First-principles data

Calculations on the reaction HfCp2Cl2 → Hf(C5H5)2Cl* + Cl* (HfCp2Cl2 = dichlorobis(cyclopentadienyl)hafnium) on hydroxylated m-ZrO2(-111), bridging OH coverage 4.5 nm⁻² (lateral cell area: 1.33 nm²) with optB88-vdW//r²SCAN+rVV10 (remark: r2SCAN+rVV10 missed its lab check on barriers; includes a rearrangement of the surface) yield an activation barrier (from the adsorbed state) of 0.15 eV.

Calculations on the gas-phase reaction ReO3I → ReO3 + I with CCSD(T)//PBE0-D3(BJ) yield a bond dissociation enthalpy at 298 K of 280.3 kJ/mol.

With PBEsol on r²SCAN+rVV10 geometries, we obtain for a superlattice of alternating rutile TiO2 and HfO2 layers in the (101) orientation (repeated bilayer of 1 and 1 cation planes, free of stress, Pc, expressed in the ideal rutile basis) (remark: this method missed its lab check) an optical permittivity along a of 5.56, an optical permittivity along b of 5.70 and an optical permittivity along c of 6.42.

With r²SCAN, we obtain for a free-standing 0.24 nm thick (111) film of Ag (Fm-3m, cubic) (1 atom thick, at 300 K, current in the [1-21] direction) (remark: not checked against measurements) a ballistic conductance per width of 2.89 G₀/nm, a ballistic conductance per cross-sectional area of 0.946 ×10¹⁵ S/m², a ratio to the bulk's ballistic conductance per area of 1.09 and a ratio to the bulk's conductivity (at the same constant relaxation time) of 1.14.